When cubic ZrWMo2 (Fm-3m, No. 225) is calculated with DFT (r2SCAN), the density of states within about 0.2 eV of the Fermi level is 0.760 states/eV per atom, the mean Fermi velocity is 6.379 10⁵ m/s, the Drude plasma energy (mean over directions) is 7.741 eV and the resistivity times mean free path, ρλ (mean over directions) is 6.572 10⁻¹⁶ Ω m².

When orthorhombic Ra2SO (Imm2, No. 44) is calculated with hybrid DFT (HSE06), the calculated band gap is 2.82 eV.

We ran hybrid DFT (HSE06) on monoclinic AlGaTe3 (Cc, No. 9) (+1% biaxial strain in the (100) plane) and found that its longest distance from Te to its first shell of neighbours is 2.690 Å and its strain normal to the (100) plane is -0.334 %.

When zircon scandium vanadate is calculated with DFT (r2SCAN), the static dielectric constant is 17.6.

We ran WC on orthorhombic TiAgZnIn (Cmm2, No. 35) and found that its density of states within about 0.4 eV of the Fermi level is 0.580 states/eV per atom.

We ran DFT (r2SCAN) on Bi3Sb2Te (P-3m1) and found that its density of states within about 0.2 eV of the Fermi level is 0.578 states/eV per atom.

When triclinic Cs2ScInI4Br2 (P-1, No. 2) is calculated with AM05 (remark: doubtful), the hole mass (harmonic mean over directions) is 0.654 m_e.

When cubic Lu2Zr2S7 (Fd-3m, No. 227) is calculated with DFT (PBEsol) (remark: doubtful: the gap is so narrow that the bands may be inverted), the electron effective mass is 0.26 electron masses.